At the PBE level, LuYOsMg in F-43m shows a softest optical mode frequency at q = 0 (negative if unstable) of 98.26 cm^-1.
At the MEAM (force field) level, Mn2Fe3Ni5 in P2/m ((001) biaxial strain, ε = +3%) (remark: doubtful: it relaxed to a cell whose proportions differ from the given one's by over 8%) shows a volume of 12.0 Å³/atom.